Simulation summary

crystal & space group & case & functional & remark & result \\
\hline
Cu3NiMg2 & R-3m, rhombohedral & Al-on-Mg substitution, substitution level 1/8 & vdW-DF3-opt2 & - & D(E) averaged from about 0.4 eV below to about 0.4 eV above EF 0.386 states/eV per atom \\
ZnPtSr2 & Amm2, orthorhombic & - & DFT (r2SCAN) & - & unit-cell parameter a 4.436 angstrom; unit cell dimension b 4.524 angstrom; lattice constant c 11.40 angstrom \\
ZnCu2AuY4 & R-3m, rhombohedral & - & DFT-PBEsol & - & softest optical mode frequency at q = 0 (negative if unstable) 56.51 cm-1 \\
InAlPSb & P3m1 & (11-20) surface, 10.6 Å film & HISS & - & electron affinity (EA) 3.74 eV \\
SnV7 (100) surface & I4/mmm, tetragonal & 4.3-Å-thick slab & hybrid DFT (HSE06) & doubtful: it includes the strain energy of another functional's geometry & specific surface energy 2.21 J/m² \\
ScU3Cu8Si8 & I4mm & - & PET-OMat-S (machine-learned potential) & - & incompressibility 122 GPa \\
NiRuScSi2 (100) surface & I-4m2, tetragonal & 11.5-Å-thick slab & DFT-PBEsol & - & specific surface energy 2.32 J/m² \\
Ta4VMo & I4/mmm & - & r²SCAN+D3(BJ)-ATM & - & D(E) averaged from about 0.4 eV below to about 0.4 eV above EF 1.189 states/eV per atom; E_mix (ref. Ta2Mo and Ta2V, both P4/mmm) 4.458 meV/atom \\
GaPt4Ca2Si3 & C222, orthorhombic & In-on-Si substitution (5-fold site), substitution level 1/9 & optPBE-vdW & - & D(E) averaged from about 0.4 eV below to about 0.4 eV above EF 0.432 states/eV per atom \\
Sn6Cu4AuCo & P-3m1, trigonal & - & hybrid DFT (HSE06) & - & calculated E_gap 0.00 eV \\
InPdSr & Pnma, orthorhombic & - & DFT-PBEsol & - & E_form -0.65 eV/atom \\
Pd3PtFe12 & Im-3m, cubic & - & DFT-PBEsol & - & unit-cell parameter a 7.338 angstrom \\
La3Fe5O12 & Ia-3d & - & DFT (r2SCAN) & - & unit-cell parameter a 12.79 angstrom \\
Zr2Hf6N & Fm-3m, cubic & neutral Zr vacancy, 36-atom supercell & TPSS & - & D(E) averaged from about 0.4 eV below to about 0.4 eV above EF 1.062 states/eV per atom \\
Rb4CsBr5 (110) surface & I4/mmm, tetragonal & 6.9-Å-thick slab & r²SCAN+SOC & doubtful: it includes the strain energy of another functional's geometry & specific surface energy 0.11 J/m² \\
stannite SnCdCu2Te4 & - & Ta-on-Cu substitution, substitution level 1/8 & DFT (r2SCAN) & doubtful: the k-mesh, or the interpolation on it, may be too coarse & unit-cell parameter a 6.302 angstrom; lattice constant c 12.58 angstrom \\